DFT results

According to r²SCAN on r²SCAN+rVV10 geometries, a surface Hf atom (bonded to 4 O and 4 F; 2.4 Å below the adsorbate-free surface's top heavy atom; one of 3 alike) beside intact adsorbed Ta(NMe2)5 on fluorinated (-111) facet of m-HfO2 (θ_F = 18.3 nm⁻²) (θ = 0.76 nm⁻²) (remark: the surface is metastable, as it has a lower form; a bond of the surface opens) has a ground-state Bader charge of Hf of 2.71 e and an initial-state Hf 4f7/2 CLS range over like atoms (max − min) of 0.21 eV.